Computed values

In the lab, Al (Fm-3m) shows a mean surface energy of 0.98 J/m² (solid-vapor surface). SCAN predicts that the (0001) face of dhcp Al (4.7 Å thick) has a surface energy of 0.9 J/m2.

DFT-PBE gives the (1 0 0) face of C54-TiSi2 (7.2 Å thick) a surface energy of 2.1 J/m2.

DFT-r2SCAN predicts that the (0 0 1) face of alpha-Sr2VO4 in No. 139 (6.3 Å thick) has a surface energy of 0.7 J/m2.

DFT-r2SCAN gives the (0 1 0) face of LiGaS2 in No. 33 (15.8 Å thick) (remark: doubtful: it includes the strain energy of another functional's geometry) a surface energy of 0.5 J/m2.

PET-OMAD-S (machine-learned potential) predicts that the (11-20) surface of Si5CGe4 in R3m (7.5 Å film) has a surface energy of 1.0 J/m2.

MACE-MPA-0 (machine-learned potential) predicts that the (11-20) face of TaNbC2 in No. 187 (7.6 Å thick) has a surface energy of 2.2 J/m2.

PET-OMat-S (machine-learned potential) predicts that the (10-10) face of HfTiC2 in No. 166 (5.5 Å thick) has a surface energy of 3.5 J/m2.

MACE-MPA-0 (machine-learned potential) gives the (1 0 0) face of LaNiBP in No. 129 (6.0 Å thick) a surface energy of 1.1 J/m2.

DFT-PBEsol gives the (10-10) face of ReRu in No. 166 (6.3 Å thick) a surface energy of 3.4 J/m2.

vdW-DF gives the (11-20) surface of GaAlN2 in P3m1 (7.9 Å film) (remark: doubtful: it includes the strain energy of another functional's geometry) a surface energy of 2.1 J/m2.

DFT-r2SCAN predicts that the (1 0 0) face of ZrTiGe2Si2 in No. 5 (6.6 Å thick) has a surface energy of 1.6 J/m2.

PET-MAD-S 1.6 (machine-learned potential) gives the (0 0 1) face of TaFeP in No. 62 (6.9 Å thick) a surface energy of 3.1 J/m2.